{"formula": "PtCu₂Al", "sg": "C2/m", "case": "neutral copper-on-platinum antisite defect (CuPt), supercell of 36 atoms", "xc": "HSE06", "near-Fermi-level density of states (DOS, window half-width ≈ 0.4 eV) [states/eV per atom]": 0.241}
{"formula": "LiInSi₂O₆ (001)", "sg": "C2/c", "case": "10.1-Å-thick slab", "xc": "r2SCAN", "ionization energy [eV]": 6.23}
{"formula": "Li₂PbF₆", "sg": "P-31m", "xc": "PBEsol", "remark": "without LO-TO splitting", "maximum zone-center phonon frequency (no LO-TO splitting) [cm⁻¹]": 495}
{"formula": "B₅N₄P", "sg": "I-4", "case": "sulfur atom occupying a nitrogen lattice site (SN), substituted fraction x = 1/16", "xc": "r2SCAN", "substitution energy E_sub [eV]": 5.09}